Computed values

Calculations on a dilute Sc solute in orthorhombic TiSi [Cmcm] with r²SCAN (remark: it replaces Ti; with a chemical potential of -1.52 eV for the replaced atom) yield an enthalpy of dissolution of the solute from its elemental form of -1.39 eV.
Calculations on As on Si's site in coesite (SiO2) [C2/c] (site 8f at 0.22 0.41 0.46) with HSE (remark: further charges may be stable) yield a (1-/1+) transition level above the valence band of 4.33 eV and a (1-/1+) transition level below the conduction band of 3.38 eV.
Calculations on Na$_{i}$ diffusion in wurtzite GaN (q=+1) with r²SCAN yield a migration barrier along [0 0 1] of 2.48 eV and a 3D migration energy E$_{m}$ (upper bound) of 2.66 eV.
With HSE, we obtain for the (11$\bar{1}$) monoclinic Li$_{3}$TaO$_{4}$ surface [P2/c] (Li$_{2}$O-terminated, with LiO, 2 O, LiTa, 2 O, Ta and LiO beneath, from the bulk band edges) an E$_{vac}$ − E$_{VBM}$ of 7.29 eV.
With r2SCAN with HSE06 band edges, we obtain for S on the Se site (S$_{Se}$) in pyrite-type FeSe$_{2}$ an emission linewidth at 300 K for hole capture by the 0 charge state of 0.18 eV.
With r2SCAN+rVV10, we obtain for Sr2RhZn [R3m] a layer height h from lowest to highest nucleus of 3.89 Å, a relaxation strain of the exfoliated layer of 0.9 %, a layer-to-layer distance in the crystal of 7.90 Å and a nearest atom-pair distance across the interlayer gap of 4.61 Å.
With HSE, we obtain for Fe migration by the interstitial mechanism in La2O3 [P-3m1] (hexagonal, charge +1, unpaired electrons: 3) a migration energy for two-dimensional diffusion in the (0 0 1) plane of 0.77 eV.
With r2SCAN with HSE06 band edges, we obtain for Sr on the Mg site (Sr$_{Mg}$) in tetragonal SrMg$_{3}$SiN$_{4}$ [I4$_{1}$/a] (frac. coords [0.03, 0.4, 0.06], Wyckoff symbol 16f) a number of unpaired electrons per defect of charge +1 of 1 and a number of unpaired electrons per defect of charge 0 of 0.00.
Calculations on a Nd vacancy defect (Vac$_{Nd}$) in rhombohedral NdGa$_{3}$(BO$_{3}$)$_{4}$ [R32] with r2SCAN with HSE06 band edges (remark: further charges may be stable) yield a number of unpaired electrons outside 4f shells in charge state +1 of 2, a number of unpaired electrons outside 4f shells in charge state -2 of 1 and a number of unpaired electrons outside 4f shells in charge state -3 of 0.00.
With r²SCAN, we obtain for a dilute Ca solute in L12 ScAl$_{3}$ (remark: it replaces Sc) a ΔH$_{sol}$ at saturation of 0.59 eV and a relaxation volume ΔV$_{rel}$ of 8.4 Å³ per solute atom.
Calculations on a Cd interstitial (Cd$_{i}$) in orthorhombic RbCdCl$_{3}$ [Pnma] (at the allowed chemical potentials that minimize its formation energy) with r2SCAN+rVV10 with HSE06 band edges (remark: further charges may be stable) yield an E$_{f}$(q = +2, E$_{F}$ = E$_{VBM}$) of -4.29 eV, an E$_{f}$(q = +1, E$_{F}$ = E$_{VBM}$) of -1.07 eV and an E$_{f}$(q = 0, E$_{F}$ = E$_{VBM}$) of 1.98 eV.
With r²SCAN, we obtain for the (111) cubic GdIr$_{2}$ surface [Fd$\bar{3}$m] (terminated by half a plane of Gd, with 3 Ir beneath) an electron work function of 3.01 eV.